Simulation summary

Within LAK on r²SCAN geometries, an O atom (bonded to 1 In and 2 Ga at 1.83 to 2.26 Å) in amorphous In-Ga-Zn oxide (In:Ga:Zn = 1:1:2) (defect-free, quenched sample 2) (remark: such values missed their lab check; a learned potential made the glass) is found to have a quadrupole coupling C_Q of ¹⁷O of 5.23 MHz.

Within r²SCAN+rVV10 on rescaled rev-vdW-DF2 geometries, the NiSi(010) slab with one C atom substituted at the Ni site 3.3 Å below its Ni/Si-terminated surface (cell edges b₀ < a₀ < c₀, C sits off the site in the optimized structure) (remark: the same calculation in rev-vdW-DF2 missed its lab check on pure metals) is found to have a substitution energy (C taken from gaseous CH4 minus 2 H2, Ni returned to ferromagnetic solid Ni) of 4.48 eV and a segregation energy (from the like site 5.0 Å deep, negative if this site is favored) of -0.24 eV.

Within PBEsol + Boltzmann transport with a constant mean free path, Mg₂Cu (space group Fddd) (relaxed using the r2SCAN functional, a the shortest axis and c the longest) (remark: the same calculation in r2SCAN missed its lab check) is found to have an apparent carrier density from the size of the mean Hall coefficient at 295 K of 13.3 ×10²² cm⁻³ and a Hall mobility at 295 K per nm of mean free path of 0.357 cm²/(V s).

Within ωB97M-V//ωB97X-D3(BJ), the gas-phase dissociative ionization e⁻ + TaCl4(OiPr) → TaCl4⁺ + OiPr + 2 e⁻ (remark: not checked against measurements) is found to have a thermochemical threshold energy at 0 K of 11.38 eV.

The reaction Mo(MeCp)(CO)2(NO) → Mo(MeCp)(CO)2* + NO* (Mo(MeCp)(CO)2(NO) = dicarbonyl(methylcyclopentadienyl)(nitrosyl)molybdenum) on Pt (111), bare (1.07 nm² surface unit cell) was studied in r²SCAN+rVV10 (remark: this method missed its lab check on barriers; its electronic state is in doubt), where its activation barrier (from the adsorbed state) equals 0.07 eV and its transition-state energy (relative to the separated reactants) equals -3.22 eV.

Within r²SCAN+rVV10, Y-doped wurtzite Al₀.₆₇Sc₀.₃₃N with Y on 8.33% of cation sites (film orientation (0001), biaxial strain -1%, one Al₂₈Sc₁₆Y₄N₄₈ SQS, switching path: uniform, via layered hexagonal) (remark: not checked against measurements) is found to have a switching barrier of 288.7 meV per formula unit and an energy of the reversed state relative to the start, with the dopants left in place of 5.3 meV per formula unit.

the reaction Cu(acac)2* → Cu(CH3C(O)CHC(CH2)O)(acac)* + H* on Al-terminated θ-CuAl2(001) precovered with 1.6 acac per nm² (1.83 nm² cell, acac: acetylacetonate) was studied in r²SCAN+rVV10//rev-vdW-DF2 (remark: the same calculation in rev-vdW-DF2 missed its lab check on clean surfaces' barriers; the surface itself rearranges; the layer rearranges into a higher form than its reference, and a lower one may exist; it may split as it lands), where its activation barrier from the adsorbed reactant equals 1.16 eV.

Within r2SCAN meta-GGA, B4 AlN with 4.17% P occupancy of the anion site (fully relaxed Al₄₈P₂N₄₆ supercell, single-domain) (remark: the same calculation in r2SCAN+rVV10 missed its lab check) is found to have a piezoelectric constant d33 of 5.0 pm/V, a piezoelectric constant d31 of -2.0 pm/V, a piezoelectric constant d15 of -2.4 pm/V and a piezoelectric constant d33,f of a clamped film (along c) of 3.97 pm/V.

the gas-phase dissociation SnMe2(SiH3)⁺ → SnMe(SiH3)⁺ (rearranged) + CH3 was studied in ωB97M-V//ωB97X-D3(BJ) (remark: not checked against measurements), where its dissociation energy at 0 K equals 2.44 eV.

Within ωB97X-D3(BJ), an intermediate of the gas-phase ligand exchange RhF6 + AlCl3 → RhClF5 + AlCl2F (quartet, whose only reacting bonds are the old Rh-F and the new Al-F) is found to have a Rh-F distance (bond that the reaction breaks) of 2.18 Å, a Rh-F Mayer bond order (bond that the reaction breaks) of 0.27, a Al-Cl distance (bond that the reaction breaks) of 4.30 Å, a Al-Cl Mayer bond order (bond that the reaction breaks) of 0.00, a Rh-Cl distance (bond that the reaction forms) of 3.77 Å and a Rh-Cl Mayer bond order (bond that the reaction forms) of 0.02.

one Hf atom on free-standing pristine monolayer 1H-WSe2 was studied in r²SCAN+rVV10 (remark: this method missed its lab check; a lower state that displaces an atom of the sheet isn't counted), where its binding energy (at its deepest site, against the free atom, positive if bound) equals 2.81 eV and its energy relative to bulk Hf (at its deepest site) equals 3.87 eV.

W substituting for Al at the Σ5 (310)[001] symmetric tilt grain boundary in RuAl with the CsCl structure (Al-site substitution, d = 0.9 Å from the GB plane, GB area per solute 0.84 nm²) was studied in r2SCAN meta-GGA (remark: not checked against measurements), where its segregation energy from a substitutional site in bulk RuAl (negative if bound) equals 1.05 eV.